Computed values

ωB97M-V//ωB97X-D3(BJ) gives gaseous GeH(NH3) (name: amminehydridogermanium) (remark: not checked against measurements) an adiabatic ionization energy of 6.25 eV.
LAK predicts that C49 TiSi<sub>2</sub> in Cmcm (r2SCAN structure, axes a < c < b) has a product ρλ of resistivity and mean free path (constant mean free path, along a) of 18.8 ×10⁻¹⁶ Ω m², a product ρλ of resistivity and mean free path (constant mean free path, along b) of 43.3 ×10⁻¹⁶ Ω m², a product ρλ of resistivity and mean free path (constant mean free path, along c) of 17.7 ×10⁻¹⁶ Ω m² and a product ρλ of resistivity and mean free path (constant mean free path, from the conductivity's mean over directions) of 22.6 ×10⁻¹⁶ Ω m².
ωB97M-V//r2SCAN+rVV10 gives 1,3-cyclohexadiene adsorbed on α-cristobalite SiO2(101) with 4.9 single silanols per nm² (coverage 0.61 per nm², intact) (remark: the same calculation in r2SCAN+rVV10 missed its lab check) an adsorption energy (negative if bound) of -0.59 eV.
transition-state theory on r2SCAN+rVV10 predicts that the etch step *NH + HBr(g) → Br (on 1 Al) + *NH-H (HBr splitting its H-Br bond; once the site has reacted with 1 HBr) on bare AlN(10-10) slab (0.93 nm² cell) (remark: not checked against measurements) has a log10 of the rate constant of crossing the barrier in s⁻¹ (from the adsorbed state, 25 °C) of 7.2, a log10 of the rate constant of crossing the barrier in s⁻¹ (from the adsorbed state, 250 °C) of 9.4 and a log10 of the rate constant of crossing the barrier in s⁻¹ (from the adsorbed state, 600 °C) of 10.6.
PBEsol ΔSCF on r2SCAN+rVV10 geometries predicts that an O atom (in O2; bonded to O, and to Rh of the surface) of reacted O3 (split into O (on Rh) and O2 (on Rh)) on bare Rh(111) (coverage 1.01 per nm²) (remark: other products may be lower) has a core-level O 1s binding energy (from the Fermi level, calibrated to one measured line) of 530.77 eV.
r2SCAN-D4//ωB97X-D3(BJ) predicts that the gas-phase dissociative electron attachment e⁻ + RhF → Rh⁻ + F (remark: not checked against measurements; an electronic state is unsure; an atom's spin-orbit lowering may be too small) has a thermochemical threshold energy at 0 K of 3.02 eV.
ωB97M-V//ωB97X-D3(BJ) predicts that gaseous MoCl3(OEt)⁻ (quartet, anion of: trichloro(ethoxo)molybdenum) (remark: the doublet is spin-contaminated, so the true gap may differ much) has an electronic energy of the doublet relative to the quartet of 0.50 eV.
a collision-limit estimate on r2SCAN-D4//PBE0-D3(BJ) predicts that the gas-phase reaction SiH3(NEt2) → SiH2(NEt2) + H (remark: not checked against measurements) has a log10 of an upper bound on the high-pressure rate constant in s⁻¹ (200 °C) of -21.9, a log10 of an upper bound on the high-pressure rate constant in s⁻¹ (300 °C) of -15.1 and a log10 of an upper bound on the high-pressure rate constant in s⁻¹ (400 °C) of -10.3.
r2SCAN with HSE06 band edges + a hydrogenic model with r2SCAN's band mass gives a Na interstitial in monoclinic WO<sub>3</sub> in P2<sub>1</sub>/c (remark: a lower state may be missing; the host's gap is unsure) a transition level above valence band (+1/0) of 3.09 eV and a transition level below conduction band (+1/0) of 0.01 eV.
RPBE at r2SCAN's lattice predicts that a vacancy of O next to interstitial H in monoclinic HfO2 in P21/c (charge +1, at a 3-fold site of O, C1 symmetry, local vibrational mode: the 2nd highest of 2) (remark: the H fills the vacancy) has a harmonic wavenumber of 1106 cm-1.
transition-state theory on rev-vdW-DF2//r2SCAN+rVV10 gives the reaction Hf(NMe2)4 → Hf(NMe2)3* + NMe2* (dissociative adsorption) on adsorbate-free anatase TiO<sub>2</sub>(101) (1.16 nm² cell) (remark: r2SCAN+rVV10 missed its lab check on barriers; a higher saddle may lie on the way; a lower path may exist; crowded by its periodic images) a log10 of the rate constant of crossing the barrier in s⁻¹ (from the adsorbed state, 100 °C) of 4.2, a log10 of the rate constant of crossing the barrier in s⁻¹ (from the adsorbed state, 200 °C) of 6.0, a log10 of the rate constant of crossing the barrier in s⁻¹ (from the adsorbed state, 300 °C) of 7.2 and a log10 of the rate constant of crossing the barrier in s⁻¹ (from the adsorbed state, 400 °C) of 8.0.
r2SCAN-D4//ωB97X-D3(BJ) gives the gas-phase dissociative electron attachment e⁻ + TiCl(OEt) → Ti(OEt)⁻ + Cl (remark: not checked against measurements) a thermochemical threshold energy at 0 K of 4.74 eV.